Computed values

With r2SCAN+rVV10, we obtain for L12 TiPd₃ in Pm3̄m, no. 221 (under biaxial strain of -0.75% in the (111) plane) (remark: doubtful: the average over energy may be far from the value at the Fermi level itself, and can even change the other way) a DOS near EF (about ±0.2 eV) of 0.469 states/eV per atom. With HSE06, we obtain for Cs₂HgF₅ in P4/mmm, no. 123 a DOS near EF (about ±0.2 eV) of 0.598 states/eV per atom. Calculations on BaIrRhP₂ in I4̄m2, no. 119 with LAK yield a DOS near EF (about ±0.2 eV) of 0.550 states/eV per atom. Calculations on HfPtPd₂ in P4/mmm, no. 123 with MS2 yield a DOS near EF (about ±0.2 eV) of 0.157 states/eV per atom and a mean magnitude of the group velocity on the Fermi surface of 3.797 10⁵ m/s.